First-principles data

crystal; space group; functional; calculated band-gap energy [eV]
rhombohedral TiSiC₂; #160; PBE0; 2.77
hexagonal PbHfSi₃O₉; #188; HSE06@PBE; 5.05